Computed values

compound; symmetry; system; theory; remark; result; experiment
Ac2ScGaO6; Fm-3m; -; DFT-HSE06; -; "calculated least direct gap 5.24 eV; calculated band gap with spin-orbit coupling 5.18 eV; calculated least direct gap with spin-orbit coupling 5.18 eV"; -
InTeS; P21/c, monoclinic; -; r²SCAN+rVV10; -; electron effective mass 0.30 electron masses; -
LaNbO4; I41/amd, tetragonal; -; r²SCAN shifted to the HSE06 gap; -; "refractive index at long wavelengths 1.93; electronic permittivity 3.74; refractive index at 589 nm 1.97; birefringence at long wavelengths 0.137; birefringence at 589 nm 0.146; Abbe number 38"; LaNbO4 (C2/c): refractive index 2.105 (at 589 nm, middle principal value)
FrAu2As; Cmcm; -; r²SCAN+rVV10; -; "calculated least direct gap 1.11 eV; calculated band gap with spin-orbit coupling 1.00 eV; calculated least direct gap with spin-orbit coupling 1.13 eV"; -
Ti3Mn2Ir; P4/mmm, tetragonal; -; DFT-r2SCAN; -; formation energy -0.47 eV per atom; -
Ca2AuSn3; Fmmm, orthorhombic; 119Sn Mössbauer spectroscopy; DFT-r2SCAN; -; mean isomer shift against CaSnO3 or SnO2 1.84 mm/s; -
Au5InSb; P4/mmm, tetragonal; -; DFT-r2SCAN; -; resistivity times mean free path along worst axis 13.0 ×10⁻¹⁶ Ω m²; -
BaMg2CrN4; Pmn21, orthorhombic; -; DFT-r2SCAN; -; bulk modulus 104 GPa; -
ZrAsSe; P4/nmm, tetragonal; -; DFT-r2SCAN; -; "wavelength (dip in reflectance) 570 nm; reflectance (dip in reflectance) 40 %"; -
SrNiBi2; P4/nmm, tetragonal; -; r²SCAN+rVV10; -; calculated band gap 0.00 eV; -
Rb3DySc2Te6; C2/m, monoclinic; -; r²SCAN+rVV10; -; volume 34.6 Å³ per atom; -
CaCuBN; P4/nmm; -; DFT-r2SCAN; -; "field gradient Vzz (N) -3.38 ×10²¹ V/m²; field gradient's asymmetry (N) 0.00; quadrupole coupling size (N) 1.67 MHz; highest NQR line (N) 1.25 MHz"; -
Tm2S3; Ia-3; -; DFT-r2SCAN; 4f levels left out; calculated least direct gap 2.64 eV; -
RbSrScF6; Imma, orthorhombic; -; DFT-r2SCAN; -; hole mass (along b) 2.3 m_e; -
Ba5PdO; C2/c; -; DFT-HSE06; -; calculated band gap 0.00 eV; -
Hf5MnZn4; P4/mmm, tetragonal; -; DFT-r2SCAN; -; "mean Bader charge (Hf) 1.12 e; mean Bader charge (Mn) -1.28 e; mean Bader charge (Zn) -1.08 e"; -